* Zn2Na3SbO6 (space group C2/m, #12): r2SCAN mass per unit volume 5.21 g/cm^3, E_compound − E_competing phases -14 meV per atom, cohesion energy 3.93 eV atom⁻¹
* Ga5CuSe8 (space group P-42m, #111): r²SCAN+rVV10 mass per unit volume 5.29 g/cm^3, E_compound − E_competing phases 0 meV per atom, cohesion energy 3.58 eV atom⁻¹
* AsS2 (space group C2/m, #12): rev-vdW-DF2 mass per unit volume 3.60 g/cm^3, E_compound − E_competing phases 21 meV per atom
* BaGe7N10 (space group Pc, #7): r2SCAN mass per unit volume 5.21 g/cm^3, E_compound − E_competing phases 29 meV per atom, cohesion energy 4.57 eV atom⁻¹
* TlSe-type In0.5Ga0.5Te, non-spin-polarized: r2SCAN mass per unit volume 5.88 g/cm^3, cohesion energy 2.70 eV atom⁻¹
* Zr2HfO (space group Pnna, #52): r²SCAN+rVV10 mass per unit volume 8.87 g/cm^3, E_compound − E_competing phases 22 meV per atom, cohesion energy 6.89 eV atom⁻¹, DOS at the Fermi level 0.42 per eV per atom
* ReSn8Pb27Te36 (space group Amm2, #38): r²SCAN+rVV10 mass per unit volume 7.81 g/cm^3, E_compound − E_competing phases 58 meV per atom, cohesion energy 3.29 eV atom⁻¹, DOS at the Fermi level 0.07 per eV per atom
* K2TiO3 (space group Cmcm): r²SCAN+rVV10 mass per unit volume 3.09 g/cm^3, E_compound − E_competing phases -61 meV per atom, cohesion energy 5.25 eV atom⁻¹ [lab value: density 3.1 g/cm³ (orthorhombic, 298 K)]
* Fe3Mn5 (space group Cmmm, #65): r2SCAN mass per unit volume 7.25 g/cm^3, E_compound − E_competing phases 71 meV per atom, cohesion energy 3.70 eV atom⁻¹, DOS at the Fermi level 0.54 per eV per atom
* SiPN3 (space group P21, #4): r2SCAN mass per unit volume 3.00 g/cm^3, E_compound − E_competing phases 10 meV per atom, cohesion energy 5.30 eV atom⁻¹
* YLa3O (space group Pm-3m, #221): r²SCAN+rVV10 mass per unit volume 6.29 g/cm^3, E_compound − E_competing phases 56 meV per atom, cohesion energy 5.23 eV atom⁻¹, DOS at the Fermi level 0.72 per eV per atom
* In4CdAs4Se (space group R3m, #160): r²SCAN+rVV10 mass per unit volume 5.60 g/cm^3, E_compound − E_competing phases 8 meV per atom, cohesion energy 3.11 eV atom⁻¹
* Sn4P3 (space group R-3m, #166): r2SCAN mass per unit volume 5.78 g/cm^3, E_compound − E_competing phases 35 meV per atom, cohesion energy 3.32 eV atom⁻¹, DOS at the Fermi level 0.24 per eV per atom [lab value: density 5.87 g/cm³ (As3Sn4 type, X-ray diffraction)]
* ordered CdSiAs0.5P1.5 (space group C2, #5): r²SCAN+rVV10 mass per unit volume 4.31 g/cm^3, E_compound − E_competing phases 3 meV per atom, cohesion energy 3.51 eV atom⁻¹
* NiP (space group Pbca, #61): r2SCAN mass per unit volume 5.96 g/cm^3, E_compound − E_competing phases 17 meV per atom, cohesion energy 4.49 eV atom⁻¹, DOS at the Fermi level 0.29 per eV per atom
* Ni3Co4 (space group R-3m, #166): r2SCAN mass per unit volume 9.21 g/cm^3, E_compound − E_competing phases 38 meV per atom, cohesion energy 4.68 eV atom⁻¹, DOS at the Fermi level 0.86 per eV per atom